When LaTi2Rh2 (space group I4/mmm) is calculated with r2SCAN meta-GGA, the plasma energy is 3.31 eV, the √⟨v_F²⟩ is 3.09 ×10⁵ m/s, the interconnect figure of merit ρλ is 14.8 ×10⁻¹⁶ Ω m², the lowest free-carrier plasma energy is 2.55 eV, the largest principal plasma frequency is 3.63 eV and the ρ × λ (best axis) is 12.7 ×10⁻¹⁶ Ω m².